Computed values

Task: estimate the DFT-r2SCAN result for Zn2PN3 [Cmc21].
Answer: Kurtz–Perry effective second-harmonic generation coefficient dKP 3.28 pm/V, maximum second-order NLO coefficient d for co-polarized fundamental and SH waves 4.18 pm/V and Miller's delta 0.050 pm/V

Task: estimate the DFT-r2SCAN result for BaGa2As2O7 [R32].
Answer: Kurtz–Perry effective second-harmonic generation coefficient dKP 1.54 pm/V, maximum second-order NLO coefficient d for co-polarized fundamental and SH waves 2.24 pm/V and Miller's delta 0.181 pm/V

Task: estimate the DFT-r2SCAN result for Pr4O4(PO4)Cl [Pmn21].
Answer: Kurtz–Perry effective second-harmonic generation coefficient dKP 0.75 pm/V, maximum second-order NLO coefficient d for co-polarized fundamental and SH waves 1.16 pm/V and Miller's delta 0.039 pm/V

Task: estimate the DFT-r2SCAN result for Cu2Ga2Se3S [C2].
Answer: Kurtz–Perry effective second-harmonic generation coefficient dKP 42.4 pm/V, maximum second-order NLO coefficient d for co-polarized fundamental and SH waves 65.3 pm/V and Miller's delta 0.086 pm/V

Q: What does DFT-r2SCAN give for Li10N3Br [P-6m2]?
A: The Kurtz–Perry effective second-harmonic generation coefficient dKP is 0.52 pm/V, the maximum second-order NLO coefficient d for co-polarized fundamental and SH waves is 0.76 pm/V and the Miller's delta is 0.012 pm/V.

Q: What does DFT-r2SCAN give for NbOI3 [C2]?
A: The Kurtz–Perry effective second-harmonic generation coefficient dKP is 24.8 pm/V, the maximum second-order NLO coefficient d for co-polarized fundamental and SH waves is 33.6 pm/V and the Miller's delta is 0.149 pm/V.

Task: estimate the DFT-r2SCAN result for Ag3VSe3S [R3m].
Answer: Kurtz–Perry effective second-harmonic generation coefficient dKP 9.05 pm/V, maximum second-order NLO coefficient d for co-polarized fundamental and SH waves 11.6 pm/V and Miller's delta 0.069 pm/V

Q: What does DFT-r2SCAN give for KNaTeO3·3H2O [P31c]?
A: The Kurtz–Perry effective second-harmonic generation coefficient dKP is 0.39 pm/V, the maximum second-order NLO coefficient d for co-polarized fundamental and SH waves is 0.74 pm/V and the Miller's delta is 0.092 pm/V.